First-principles data

compound & space group & case & functional & remark & result \\
\hline
gaseous RuI3 & - & name: ruthenium triiodide & B2GP-PLYP-D3(BJ)//ωB97X-D3(BJ) & not checked against measurements & IE_v 8.09 eV; AEA 3.56 eV \\
methylated amorphous SiO$_2$ with 2.8 × 10¹⁴ Si-CH$_3$/cm² and 1.4 × 10¹⁴ OH/cm² (SiOCH model) & - & reaction O-H* + Mo(NtBu)2(NMe2)2 → O-Mo(NtBu)(NHtBu)(NMe2)2* (Mo(NtBu)2(NMe2)2 = bis(tert-butylimido)bis(dimethylamido)molybdenum), 1.45 nm² supercell, gas pressure 10 Pa & transition-state theory on rev-vdW-DF2//r2SCAN+rVV10 & this method missed its lab check on sticking probabilities; one patch of a glass that a learned potential made; the product can fall back, so it assumes a further step that takes 1 s; the slab may have a lower form; with estimated vibrations & log10 of the site-normalised net rate (s⁻¹) at 150 °C, parallel reactions not considered -4.1; log10 of the site-normalised net rate (s⁻¹) at 250 °C, parallel reactions not considered -6.6; log10 of the site-normalised net rate (s⁻¹) at 350 °C, parallel reactions not considered -8.4; log10 of the site-normalised net rate (s⁻¹) at 450 °C, parallel reactions not considered -9.6 \\
amorphous InGaZnO4 of low density (5.24 g/cm³) & - & In atom (bonded to 4 O; to 5 O without the defect; 2.45 Å from the defect) at an O vacancy (charge 0; the missing O was bonded to 2 In and 1 Ga; nearest metals In at 2.4 Å, In at 2.5 Å, Ga at 3.1 Å, Ga at 3.4 Å and In at 3.5 Å) & r2SCAN meta-GGA & such values missed their lab check, which had only other elements; a learned potential made the glass & C_Q(¹¹⁵In) 333 MHz; electric-field-gradient (EFG) asymmetry η 0.17 \\
elementary step CH$_3$CH$_2$CH$_2$CH$_3$* → CH$_3$CH$_2$CH$_2$CH$_2$* + H* at the Al/Rh-terminated (110) surface of RhAl & - & - & r2SCAN+rVV10//rev-vdW-DF2 & the same calculation in rev-vdW-DF2 missed its lab check & intrinsic activation energy of the surface step, from the adsorbed reactant 0.87 eV; E$_a$,app (from the gas-phase reactant) 0.26 eV \\
the reaction SiO* → O* + Si* on Ru(0001) & - & - & harmonic transition-state theory on r2SCAN+rVV10//rev-vdW-DF2 & the same calculation in rev-vdW-DF2 missed its lab check on barriers & log10 of the rate constant of the forward reaction in s⁻¹ at 200 °C 5.3; log10 of the rate constant of the forward reaction in s⁻¹ at 300 °C 6.6; log10 of the rate constant of the forward reaction in s⁻¹ at 400 °C 7.6; base-10 logarithm of the per-site reverse rate constant in s⁻¹ at 300 °C and unit coverages 2.8; log10 of the reactive sticking coefficient at 300 °C 0.0 \\
oxygen–silicon neutral-atom pair in isolation & - & vs. E$_{cm}$, classical scattering on the repulsive part of V(r), lowest state found & scalar-relativistic r2SCAN & not checked against measurements & momentum-transfer cross section at 100 eV 2.03 Å²; momentum-transfer cross section at 300 eV 1.06 Å²; momentum-transfer cross section at 1000 eV 0.442 Å²; momentum-transfer cross section at 3000 eV 0.174 Å² \\
(Sc, F) co-doped rutile TiO$_2$ with 1 Sc replacing Ti and 1 F replacing O in 8 formula units & - & zero-stress geometry, most favorable configuration found, SG Imm2, directions from the ideal rutile cell, a ≤ b & DFT-LDA & the same calculation in r2SCAN+rVV10 missed its lab check; undoped rutile TiO2 comes out much too soft & soft-mode frequency along the a axis 94 cm^-1; soft-mode frequency along the b axis 94 cm^-1; soft-mode wavenumber along c 137 cm^-1; relative weight of the soft mode in the phonon part of the permittivity (E ∥ a) 0.17; fractional soft-mode contribution to ε$_{ion}$ along b 0.17; fractional soft-mode contribution to ε$_{ion}$ along c 0.16 \\
interstitial N at the Σ7 (321)[-111] symmetric tilt grain boundary in CsCl-type RuAl & - & 1 solute atom per 1.00 nm² & RPBE & not checked against measurements & Rice-Wang change in cleavage work per impurity atom (negative when embrittling), impurity at its minimum-energy site on either cleaved surface -0.95 eV \\
carbon–lanthanum neutral-atom pair in isolation & - & interaction energy as a fraction of the bare internuclear repulsion, lowest state identified & scalar-relativistic r2SCAN & not checked against measurements & screening function φ(0.45 Å) 0.0851; screening function φ(0.5 Å) 0.0698; screening function φ(0.6 Å) 0.0476; screening function φ(0.7 Å) 0.0335 \\
TiFe & Pm-3m & r2SCAN structure & PBEsol + Boltzmann transport with a constant relaxation time & the same calculation in r2SCAN missed its lab check on Hall coefficients for a constant mean free path & ordinary Hall coefficient for ω$_{cτ}$ ≪ 1 at 295 K (R$_H$ < 0 for electrons) 5.50 ×10⁻¹⁰ m³/C \\
decomposition of adsorbed Mo(CH$_2$CHCHCH$_2$)$_2$(CH$_2$CHCCH$_2$) to adsorbed Mo(CH$_2$CHCHCH$_2$)$_2$ and adsorbed CH$_2$CHCCH$_2$ on the Mo(110) surface & - & - & harmonic transition-state theory on rev-vdW-DF2 & this method missed its lab check on barriers; only an estimate, as no saddle converged; further bonds break past the saddle & log10 of the rate constant of the forward reaction in s⁻¹ at 200 °C 9.0; log10 of the rate constant of the forward reaction in s⁻¹ at 300 °C 9.5; log10 of the rate constant of the forward reaction in s⁻¹ at 400 °C 9.9; base-10 logarithm of the per-site reverse rate constant in s⁻¹ at 300 °C and unit coverages 2.3 \\
4H-carborundum & - & Co replacing Si, 4H polytype, charge 0, spin 1/2, on the hexagonal site of Si, about Cs symmetry, nucleus: C with 3 Si at 1.85 Å and 1 Co at 1.96 Å, 1.96 Å from the atom with the most spin & r2SCAN on HSE06 geometries & may be spin-contaminated; in a test radical the isotropic part was over 25% off the all-electron value & A$_{iso}$(¹³C) 43.6 MHz; dipolar ¹³C hyperfine coupling constant T (A∥ = a$_{iso}$ + 2T) 13.3 MHz \\
amorphous Si$_3$N$_4$ with 4.3×10¹⁴ cm⁻² NH$_2$ and 4.3×10¹⁴ cm⁻² NH & - & MoCl5 adsorbed on a full inhibitor layer of acetylacetone (enol) (bound by Hacac + NH2* → C5H7O2* + NH3; 3.4 per nm²), 1.16 nm² of surface per supercell & transition-state theory on r2SCAN+rVV10 & not checked against measurements; one patch of a glass that a learned potential made; the slab has a lower form; with estimated vibrations & Arrhenius parameter E$_a$ of molecular desorption at 400 °C 1.45 eV; log10 A (s⁻¹), molecular desorption, 400 °C 19.1; decadic logarithm of the molecular desorption rate constant in s⁻¹ at 250 °C 5.1; decadic logarithm of the molecular desorption rate constant in s⁻¹ at 400 °C 8.2; decadic logarithm of the molecular desorption rate constant in s⁻¹ at 550 °C 10.2 \\
vacancy-compensated Gd-doped Hf$_{0.5}$Zr$_{0.5}$O$_2$ in the antipolar Pbca structure, 6.25% Gd on cation sites, 1.56% V_O on O sites & - & in-plane cell vectors of the polar phase's (111) plane scaled by +1% biaxial strain, own orientation of lowest energy, one special quasi-random Hf$_{15}$Zr$_{15}$Gd$_2$O$_{63}$ cell & GGA-PBEsol & not checked against measurements & energy relative to the polar orthorhombic Pca2_1 film -9.0 meV per formula unit \\
amorphous indium zinc oxide with an atomic In:Zn ratio of 1:3 & - & O atom (bonded to 2 In and 2 Zn; 2.64 Å from the defect) at interstitial H (charge -1; as H on metal; nearest metals In at 2.0 Å, In at 2.1 Å, Zn at 2.4 Å, Zn at 2.6 Å and Zn at 2.7 Å) & LAK on r2SCAN geometries & such values missed their lab check; a learned potential made the glass; usually not the lowest form at this charge; the sign means little, as η is near 1 & ¹⁷O QCC (C_Q) -1.95 MHz \\
hafnon (hafnium(IV) silicate) & - & C at an interstitial site, using elemental reference phases for the atomic chemical potentials & r2SCAN with HSE06 band edges & a lower state may be missing; not checked against measurements & formation energy ΔE$_f$ with the Fermi level at the center of the bandgap 7.06 eV; ground-state defect charge for E$_F$ − E$_V$ = E$_g$/2 0.00 e \\
freestanding ($\bar{1}$01)-oriented monoclinic Hf$_{0.5}$Zr$_{0.5}$O$_2$ (P21/c) thin film with a thickness of 12 cation layers & - & layered order with Hf and Zr each on every other plane, no surface passivation & r2SCAN+rVV10 & the same calculation in HSE06 missed its lab check; the k-mesh can miss a band edge & E$_{vac}$ − E$_{VBM}$(bulk) averaged over both surfaces 6.88 eV \\
elemental tantalum & Im$\bar{3}$m, cubic & randomly distributed substitutional P on Ta sites, concentration of 3.0 per 100 host sites & GGA-PBEsol & - & density 16.8 g/cm³; (V − V$_{perfect}$)/V$_{perfect}$ at equal number of lattice sites (uncertainty ≥ 0.5 pp) -0.8 % \\
gas-phase reaction MgCp(SH) → MgCp + SH & - & - & a collision-limit estimate on PBE0-D3(BJ) & not checked against measurements & upper-bound log10 k(p→∞) at 200 °C, with k in s⁻¹ -22.1; upper-bound log10 k(p→∞) at 300 °C, with k in s⁻¹ -15.4; upper-bound log10 k(p→∞) at 400 °C, with k in s⁻¹ -10.7 \\
negative-ion formation pathway Co(SiCl$_3$) + e⁻ → SiCl$_3$⁻ + Co in the gas phase & - & - & ωB97M-V//ωB97X-D3(BJ) & not checked against measurements & 0 K thermochemical threshold energy -0.17 eV \\
surface-fluorinated monoclinic HfO$_2$($\bar{1}$11) (F coverage: 18.3 atoms/nm²) & - & ligand transfer F* + BCl3 → Cl* + BFCl2, which hands Cl to a top Hf atom (originally bonded to 5 F and 3 O; already with 2 Cl in place of as many F; already 2.8 Å from its original site), periodic surface cell, 1.31 nm² in area & ωB97M-V//r2SCAN+rVV10 & r2SCAN+rVV10 missed its lab check on barriers; a higher saddle may lie on the way; other bonds change too; the saddle covers only part of the step; the starting surface has a lower form; the surface is metastable, as it has a lower form & transition-state energy relative to the adsorbed products 0.81 eV \\
SiI$_2$(ads) → SiI(ads) + I(ads) on Si-terminated C54-phase TiSi$_2$(111) & - & - & r2SCAN+rVV10//rev-vdW-DF2 & not checked against measurements & Δ$_r$E for separately adsorbed species -0.12 eV \\
elementary step CH$_3$CH$_2$CH$_2$CH* → CH$_3$CH$_2$CH$_2$C* + H* at the N/Ti-terminated (100) surface of TiN & - & - & r2SCAN+rVV10//rev-vdW-DF2 & not checked against measurements & Δ$_r$E for separately adsorbed species 0.67 eV \\
solid Zr(C14H18Si2)(NEt2)2 (C14H18Si2 has SMILES C[Si]1(C)c2ccc[c-]2[Si](C)(C)c2ccc[c-]21) & - & crystalline molecular solid, P21/c symmetry, primitive-cell Z = 4 & rev-vdW-DF2 & - & density 1.382 g/cm³; unique-axis length 9.076 Å \\